With RPBE//r2SCAN+rVV10, we obtain for the reaction ZrH3* + F* + SiH4(g) → ZrH4* + SiH3F(g) at a top Zr atom (originally bonded to 6 F; already out on the surface, 6.4 Å from its lattice site) on fluorinated m-ZrO2(-111) with 18.0 F/nm² (in a rebuilt form of the surface, 1.33 nm² cell) (remark: not checked against measurements; includes a rearrangement of the surface; the surface has many rebuilt forms, and lower ones may exist; the surface is metastable, as it has a lower form) an energy change on ligand uptake of 1.03 eV.